Computed values

Within PBEsol, a neutral missing B atom in HZn2BO4 (P2_1, monoclinic) (32-atom supercell, referenced to the pure elements) is found to have a ΔEf of 9.8 eV.

Within SevenNet-0 (machine-learned potential), neutral H in an interstitial position in intermetallic Be12Pd (I4/mmm, tetragonal) (in the beryllium-rich limit, using a cell of 52 atoms) is found to have a ΔEf of 0.3 eV.

A neutral missing Se atom (site 1 of 3) in scandium tin selenide (Sc6SnSe5) (C2/m, monoclinic) (36-atom supercell, referenced to the pure elements) was studied in PBEsol, where its ΔEf equals 3.7 eV.

Within BLYP, a neutral In-on-Ir antisite in intermetallic Ti2Ir2In (P4/mbm, tetragonal) (40-atom supercell, referenced to the pure elements) (remark: doubtful: it includes the strain energy of another functional's geometry) is found to have a ΔEf of 2.5 eV.

The neutral Ac self-interstitial in AcOBr (P4/nmm, tetragonal) (24-atom supercell, referenced to the pure elements) was studied in LDA (remark: doubtful: it includes the strain energy of another functional's geometry), where its ΔEf equals 7.3 eV.

Within HSE06+D3(BJ), a neutral F interstitial in W2V2S5Se3 (P3m1) (36-atom cell, from the pure elements) (remark: doubtful: it includes the strain energy of another functional's geometry) is found to have a ΔEf of -1.7 eV.

A neutral missing Ti atom (site 1 of 2) in Ti3Ir2NiInAl2 (Amm2, orthorhombic) (27-atom supercell, referenced to the pure elements) was studied in PBEsol, where its ΔEf equals 3.3 eV.

A neutral Ga-on-P antisite (site 2 of 3) in InGa5P6 (P-4m2) (24-atom cell, from the pure elements) was studied in r²SCAN, where its ΔEf equals 2.3 eV.

Within r²SCAN, a neutral Pd-on-Ge antisite (next to 2 Ge, 2 Pd and 4 Pt) in Pt7PdGe3Si5 (Pm, monoclinic) (32-atom supercell, referenced to the pure elements) is found to have a ΔEf of 0.1 eV.

Within r²SCAN-L, a neutral missing In atom in In2Au4SbBi (I4/mmm, tetragonal) (32-atom supercell, referenced to the pure elements) (remark: doubtful: it includes the strain energy of another functional's geometry) is found to have a ΔEf of 0.9 eV.

A neutral In vacancy in InGa3AlP5 (P1) (40-atom cell, from the pure elements) was studied in PBEsol, where its ΔEf equals 3.8 eV.

A neutral Fe vacancy (site 2 of 4) in Ti3Fe8Pt (P3m1) (36-atom cell, from the pure elements) was studied in SevenNet-0 (machine-learned potential), where its ΔEf equals 0.8 eV.

Neutral Li in an interstitial position in ZrTiGe4O12 (C2, monoclinic) (36-atom supercell, referenced to the pure elements) was studied in r²SCAN, where its ΔEf equals -1.7 eV.

A neutral Sc-on-Ir antisite in Sc2IrCu (Fm-3m) (32-atom cell, from the pure elements) was studied in PET-OMat-S (machine-learned potential), where its ΔEf equals 3.4 eV.

Within BEEF-vdW, the neutral P self-interstitial in La3PSe2 (C2/m, monoclinic) (36-atom supercell, referenced to the pure elements) (remark: doubtful: it includes the strain energy of another functional's geometry) is found to have a ΔEf of 1.6 eV.

Within SevenNet-0 (machine-learned potential), a neutral Al-on-Ba antisite (14-fold site) in intermetallic Ba4SrGaAl5 (P-6m2, hexagonal) (44-atom supercell, referenced to the pure elements) is found to have a ΔEf of 0.8 eV.